DFT results

Q: What does DFT (r2SCAN) give for monoclinic YLuBi$_{2}$O$_{8}$ in C2 (SL with (m, n) = (1, 1))?
A: The hole mass (harmonic mean over directions) is 3.127 m_e.

Task: estimate the DFT (r2SCAN) result for cristobalite-type GeO$_{2}$ in P4$_{1}$2$_{1}$2.
Answer: hole mass (harmonic mean over directions) 2.639 m_e

Q: What does AM05 give for monoclinic AgAlGaS$_{3}$Br in Pm (SL with (m, n) = (2, 2))?
A: The hole mass (harmonic mean over directions) is 0.926 m_e.

Q: What does DFT (PBEsol) give for orthorhombic MgCdZnHgSe$_{4}$ in Pmm2 (SL with (m, n) = (1, 1))?
A: The hole mass (harmonic mean over directions) is 0.178 m_e.

Q: What does MS1 give for Sr4SeSTe2 in Pmm2, #25?
A: The hole mass (harmonic mean over directions) is 0.478 m_e.

Task: estimate the DFT (r2SCAN) result for tetragonal CaPbP$_{2}$ in I$\bar{4}$2d.
Answer: hole mass (harmonic mean over directions) 0.505 m_e

Task: estimate the DFT (r2SCAN) result for MgZnSbN3 in Cm (2 + 2 superlattice).
Answer: hole mass (harmonic mean over directions) 0.476 m_e

Task: estimate the r²SCAN-L result for orthorhombic YSeS in Pmmm (SL with (m, n) = (1, 1)).
Answer: hole mass (harmonic mean over directions) 0.482 m_e and median energy of the optical transitions 5.113 eV

Task: estimate the MS0 result for rhombohedral KNbO3 in R3m (remark: doubtful).
Answer: hole mass (harmonic mean over directions) 1.735 m_e

Task: estimate the DFT (PBEsol) result for monoclinic RbScSeS in Pc (SL with (m, n) = (2, 2)) (remark: doubtful).
Answer: hole mass (harmonic mean over directions) 0.491 m_e

Task: estimate the DFT (PBEsol) result for rhombohedral CsKRbAu$_{3}$As$_{2}$ in R3m (SL with (m, n) = (1, 1)) (remark: doubtful).
Answer: hole mass (harmonic mean over directions) 0.527 m_e

Task: estimate the DFT (PBEsol) result for CuHg2BS4 in I-4 (remark: doubtful: the gap is so narrow that the bands may be inverted).
Answer: hole mass (harmonic mean over directions) 0.165 m_e

Q: What does DFT (PBEsol) give for post-perovskite CaSnO$_{3}$ (remark: doubtful)?
A: The hole mass (harmonic mean over directions) is 1.201 m_e.

Q: What does DFT (PBEsol) give for monoclinic Mg$_{2}$Cd$_{4}$S$_{4}$TeSe in Cm?
A: The hole mass (harmonic mean over directions) is 0.268 m_e.

Task: estimate the hybrid DFT (HSE06) result for orthorhombic Mg$_{2}$SeS in Pca2$_{1}$ (SL with (m, n) = (2, 2)) (remark: doubtful).
Answer: hole mass (harmonic mean over directions) 0.721 m_e

Task: estimate the hybrid DFT (HSE06) result for monoclinic SnSeS in Pc (SL with (m, n) = (2, 2)).
Answer: hole mass (harmonic mean over directions) 0.755 m_e

Q: What does DFT (r2SCAN) give for monoclinic TiGeO$_{4}$ in P2$_{1}$ (SL with (m, n) = (4, 4)) (remark: doubtful)?
A: The hole mass (harmonic mean over directions) is 3.555 m_e.

Q: What does optB88-vdW give for monoclinic PbSnSSe in Cm?
A: The hole mass (harmonic mean over directions) is 0.331 m_e.

Q: What does TASK give for monoclinic Ag$_{2}$Au$_{2}$SnGeO$_{4}$ in C2 (SL with (m, n) = (1, 1)) (remark: doubtful)?
A: The hole mass (harmonic mean over directions) is 0.474 m_e.

Task: estimate the DFT (PBEsol) result for monoclinic Cu$_{2}$SiS$_{3}$.
Answer: hole mass (harmonic mean over directions) 0.545 m_e

Q: What does rSCAN give for cubic perovskite YAlO3 in Pm-3m?
A: The hole mass (harmonic mean over directions) is 0.755 m_e and the median energy of the optical transitions is 9.122 eV.

Q: What does LAK give for cubic HfFeIrAl in F$\bar{4}$3m?
A: The hole mass (harmonic mean over directions) is 0.305 m_e.

Q: What does DFT (PBEsol) give for orthorhombic ScAlN$_{2}$ in Pmc2$_{1}$?
A: The hole mass (harmonic mean over directions) is 0.452 m_e and the median energy of the optical transitions is 6.396 eV.

Task: estimate the DFT (r2SCAN) result for CsKCAs2 in Cm (3 + 3 superlattice) (remark: doubtful).
Answer: hole mass (harmonic mean over directions) 1.179 m_e

Q: What does SOGGA give for monoclinic Cs$_{2}$AuCuSe$_{2}$ in C2/m (remark: doubtful)?
A: The hole mass (harmonic mean over directions) is 0.443 m_e.

Task: estimate the DFT (r2SCAN) result for rhombohedral RbBrCl$_{2}$ in R$\bar{3}$m (remark: doubtful).
Answer: hole mass (harmonic mean over directions) 1.984 m_e

Q: What does TASK give for cubic PtGeSe in P2$_{1}$3?
A: The hole mass (harmonic mean over directions) is 0.276 m_e.

Q: What does DFT-LDA give for tetragonal CdSiN$_{2}$ in I$\bar{4}$2d?
A: The hole mass (harmonic mean over directions) is 0.996 m_e.

Q: What does DFT-LDA give for rhombohedral NbSeSH in R3m (SL with (m, n) = (1, 1))?
A: The hole mass (harmonic mean over directions) is 1.063 m_e.

Task: estimate the LDA (VWN) result for orthorhombic AlGaTe$_{3}$ in Imm2 (SL with (m, n) = (1, 1)).
Answer: hole mass (harmonic mean over directions) 0.318 m_e

Task: estimate the DFT (r2SCAN) result for monoclinic Rb$_{2}$K$_{2}$ZnCdPbSn in Cm (SL with (m, n) = (1, 1)).
Answer: hole mass (harmonic mean over directions) 0.824 m_e

Q: What does DFT (r2SCAN) give for Sc2SeSF2 in P21/m (4 + 4 superlattice)?
A: The hole mass (harmonic mean over directions) is 0.563 m_e.